Computed values

formula & symmetry & case & functional & remark & result \\
\hline
scandium carbodiimide & R-3c & Ag interstitial (Ag(i)) & r²SCAN & in a cell of 22 atoms & relaxation volume Ω_rel of an interstitial silver atom -0.6 Å³ \\
Hf7SiO16 & P1 & interstitial Ag & r²SCAN & - & relaxation volume Ω_rel of an interstitial silver atom 29.7 Å³; change in total magnetic moment of the cell on adding one Ag atom 1 Bohr magnetons \\
MgPt5 & Cmmm & Ag interstitial (Ag(i)) & r²SCAN & with one Pt atom pushed out of its site & relaxation volume Ω_rel of an interstitial silver atom 29.9 Å³ \\
YTa3N6 & P21/m & interstitial Ag & r²SCAN & - & relaxation volume Ω_rel of an interstitial silver atom 28.0 Å³; change in total magnetic moment of the cell on adding one Ag atom 0.00 Bohr magnetons \\
Sc4C3 & I-43d & interstitial Ag & r²SCAN & - & relaxation volume Ω_rel of an interstitial silver atom 29.9 Å³; change in total magnetic moment of the cell on adding one Ag atom 1 Bohr magnetons \\
Ba7B4S13 & C2/c & interstitial Ag & r2SCAN+rVV10 & - & relaxation volume Ω_rel of an interstitial silver atom -0.4 Å³; change in total magnetic moment of the cell on adding one Ag atom 0.00 Bohr magnetons \\
HgZn3O4 & Pmn21 & interstitial Ag & r²SCAN & - & relaxation volume Ω_rel of an interstitial silver atom 21.7 Å³; change in total magnetic moment of the cell on adding one Ag atom 0.00 Bohr magnetons \\